Simulation summary

Compound; Symmetry; System; Method; Remark; Result
As4Co6Hf; P-6m2; P-on-As substitution (9-fold site), site fraction 1/12; PBEsol+DMFT; -; "largest lasting moment of a d shell in the paramagnet 0.222 μB; largest instantaneous moment of a d shell 1.395 μB"
Al2CoFe; P4/mmm; neutral Co-on-Al antisite defect, +2.25% biaxial strain in the (001) plane, 32-atom supercell; PBEsol+DMFT; -; "largest lasting moment of a d shell in the paramagnet 1.389 μB; largest instantaneous moment of a d shell 1.816 μB"
AlB2-type hafnium diboride; P6/mmm; Cr-on-Hf substitution, 12.5% Cr doping; PBEsol+DMFT; -; "largest lasting moment of a d shell in the paramagnet 0.845 μB; largest instantaneous moment of a d shell 2.145 μB"
CoPt8; I4/mmm; (100) surface, film 16.5 angstroms in thickness; PBEsol+DMFT; -; "largest lasting moment of a d shell in the paramagnet 1.783 μB; largest instantaneous moment of a d shell 1.996 μB"
MnO6Sr2W; P21/c; -; PBEsol+DMFT; not the ground state; "largest lasting moment of a d shell in the paramagnet 4.783 μB; largest instantaneous moment of a d shell 4.805 μB"
CoHfIrSc; F-43m; (110) surface, film 9.0 angstroms in thickness; PBEsol+DMFT; -; "largest lasting moment of a d shell in the paramagnet 0.403 μB; largest instantaneous moment of a d shell 1.503 μB; mass enhancement of the quasiparticles 1.424"
Mn4NbW; F-43m; Zr-on-W substitution, site fraction 1/4; PBEsol+DMFT; -; "largest lasting moment of a d shell in the paramagnet 0.583 μB; largest instantaneous moment of a d shell 2.081 μB"
ThCr2Si2-type HoFe2Si2; I4/mmm; -; PBEsol+DMFT; -; "largest lasting moment of a d shell in the paramagnet 0.373 μB; largest instantaneous moment of a d shell 1.710 μB; mass enhancement of the quasiparticles 1.426"
NbGa11Se18; P1; -; PBEsol+DMFT; -; "largest lasting moment of a d shell in the paramagnet 1.757 μB; largest instantaneous moment of a d shell 2.192 μB"
AlMnPd6; P4/mmm; neutral Al-on-Mn antisite defect, 32-atom supercell; PBEsol+DMFT; -; "largest lasting moment of a d shell in the paramagnet 4.047 μB; largest instantaneous moment of a d shell 4.133 μB"
MoS3SeV; P3m1; Bi-on-vanadium substitution (next to 6 S), site fraction 1/6; PBEsol+DMFT; -; "largest lasting moment of a d shell in the paramagnet 0.617 μB; largest instantaneous moment of a d shell 1.871 μB"
CrSc6Te2; P-62m; -; PBEsol+DMFT; -; "largest lasting moment of a d shell in the paramagnet 0.373 μB; largest instantaneous moment of a d shell 2.194 μB"